1. Tl3HoAs2O6 in P-3m1: r2SCAN mean Bader basin volume (Tl) 28.2 Å³, mean Bader basin volume (Ho) 12.8 Å³, mean Bader basin volume (As) 19.0 Å³, mean Bader basin volume (O) 14.1 Å³
2. BaAg2U2S7 in I4/mmm: r²SCAN+rVV10 mean Bader basin volume (Ag) 17.2 Å³, mean Bader basin volume (Ba) 28.2 Å³, mean Bader basin volume (U) 18.1 Å³, mean Bader basin volume (S) 26.2 Å³
3. ScPSe3S in P-1, No. 2: r²SCAN+rVV10 mean Bader basin volume (Sc) 11.0 Å³, mean Bader basin volume (P) 13.4 Å³, mean Bader basin volume (Se) 31.0 Å³, mean Bader basin volume (S) 27.2 Å³
4. MoOs3 in P6_3/mmc, No. 194: r2SCAN mean Bader basin volume (Mo) 11.8 Å³, mean Bader basin volume (Os) 15.2 Å³